DFT results

Within rev-vdW-DF2//r²SCAN+rVV10, a full inhibitor layer of aniline (bound by aniline + OH* → C6H6N* + H2O) on OH-terminated monoclinic HfO₂(-111) (2.3 terminal and 2.3 bridging OH nm⁻²) (1.31 nm² cell, 4.6 molecules per nm²) (remark: r2SCAN+rVV10 missed its lab check on layers' densities and losses; the full layer is unfavourable at 200 °C and 100 Pa) is found to have a mean per-molecule reaction energy (ΔE) of 0.32 eV.